Simulation summary

1. slab model of the tetragonal HfO<sub>2</sub> (112) surface (P42/nmc, free-standing, 3 cation layers), indexed on a 3.6 × 3.6 × 5.2 Å cell, bare, held to its symmetry: one-shot HSE06 on r²SCAN+rVV10 orbitals and geometries (remark: not checked against measurements; keeps its phase only while its symmetry is held; the k-mesh can miss a band edge) ionisation energy (mean of both faces) 6.74 eV, electron affinity (mean of both faces) 1.76 eV, calculated band gap (counting any surface states) 5.0 eV
2. Pca2_1 ZrO<sub>2</sub> (001) slab in vacuum (3 cation layers), polar axis c, with 1 × (OH⁻ added on the positive face and H⁺ added on the negative face) per 27 Å² cell: one-shot HSE06 on r²SCAN+rVV10 orbitals and geometries (remark: not checked against measurements; sensitive to the arrangement of H; the k-mesh can miss a band edge) ionisation energy (polarization's positive face) 6.98 eV, ionisation energy (polarization's negative face) 7.22 eV, electron affinity (polarization's positive face) 2.22 eV, electron affinity (polarization's negative face) 2.46 eV, calculated band gap (counting any surface states) 4.8 eV